Task: estimate the r²SCAN+rVV10 result for monoclinic yttrium selenide (Y2Se3) (space group #12).
Answer: calculated bandgap energy 1.55 eV

Task: estimate the r2SCAN result for monoclinic AgMgGe2O6 (space group #15).
Answer: hole mass 18° off the bc-plane normal 3.4 m0, hole effective mass along b 7.6 m0 and hole effective mass mh* at 18° from [001] 29 m0

Q: What does r²SCAN+rVV10 give for monoclinic rubidium bismuth neptunium selenide (Rb2BiNpSe4) (space group #10)?
A: The separation of the two highest valence bands in the VBM spin channel is 0.00 eV.

Q: What does r²SCAN+rVV10 give for Bi5Sb3 (space group Cm)?
A: The first-neighbor distance r(Bi–Sb) is 2.99 Å and the distance between nearest bismuth atoms is 3.06 Å.